Simulation summary

Task: estimate the revPBE result for zinc-blende SiGe in F-43m (remark: doubtful: it includes the strain energy of another functional's geometry).
Answer: energy relative to the I-4m2 phase -339.1 meV atom⁻¹

Q: What does PET-OMAD-S (machine-learned potential) give for Hf2W3N5 in R-3m, rhombohedral?
A: The E_f is -0.73 eV per atom.

Task: estimate the DFT-r2SCAN result for Ba2PbHfO6 in P4/mmm.
Answer: B0 147 GPa

Q: What does DFT-PBEsol give for Cd2Ge2N3I3 in R3, rhombohedral?
A: The E_f is 0.11 eV per atom.

Q: What does revPBE give for Zr6AlSiC4 in P-6m2, hexagonal?
A: The E_f is -0.86 eV per atom.

Q: What does PBE+D3(BJ) give for Nb3VSe8 in P3m1, trigonal?
A: The lattice constant a is 3.399 Å, the lattice parameter c is 24.31 Å, the crystal density is 6.564 g/cm3 and the average nearest-neighbor distance ⟨dNN⟩ is 2.566 Å.

Q: What does AM05 give for cubic perovskite CsPbI3?
A: The electron band mass is 0.17 m_0.

Q: What does DFT-PBEsol give for MgZn3O4 in Amm2, orthorhombic (biaxially strained by -2.4% in the (010) plane)?
A: The hole conductivity effective mass (directional harmonic mean) is 0.619 m_0, the E_strain is 9.678 meV atom⁻¹ and the ⟨σ∥⟩ (tension positive) is -5.155 GPa.

Q: What does PET-OMat-S (machine-learned potential) give for MoIrSiGe in Pmm2, orthorhombic?
A: The E_f is -0.18 eV per atom.

Task: estimate the HSE06@PBE result for ZrGeO4 in Cmmm, orthorhombic (+3% uniaxial deformation along [100]).
Answer: computed smallest valence-to-conduction band gap at the same k-point 3.133 eV

Q: What does DFT-PBEsol give for IrPtO4 in P-3m1 (+1.6% biaxial strain in the (0001) plane)?
A: The electronic DOS in a window of about ±0.2 eV centered on the Fermi energy is 0.460 states/eV per atom.

Task: estimate the HSE06@PBE result for Al3InAs4 in P-43m, cubic (fixed InGa3As4 cell).
Answer: computed smallest valence-to-conduction band gap at the same k-point 2.078 eV

Q: What does DFT-PBEsol give for LiZnN in F-43m (+1.6% biaxial strain in the (110) plane)?
A: The E_strain is 3.784 meV atom⁻¹ and the ⟨σ∥⟩ (tension positive) is 4.087 GPa.

Q: What does DFT-PBEsol give for Pb3STe2 in Cmmm, orthorhombic?
A: The crystal density is 8.095 g/cm3, the average nearest-neighbor distance ⟨dNN⟩ is 3.061 Å, the lattice constant a is 6.301 Å, the cell length b is 18.79 Å and the lattice parameter c is 6.300 Å.

Task: estimate the DFT-PBE result for Pb4C3Ge in P-43m, cubic.
Answer: crystal density 8.644 g/cm3, average nearest-neighbor distance ⟨dNN⟩ 2.421 Å, lattice constant a 5.647 Å and avg. NN distance at the Pb site (4 neighbors) 2.450 Å

Task: estimate the DFT-PBE result for In2Al2GaP5 in C2, monoclinic (fixed In2Al2GaAs5 cell).
Answer: computed band gap Eg 0.82 eV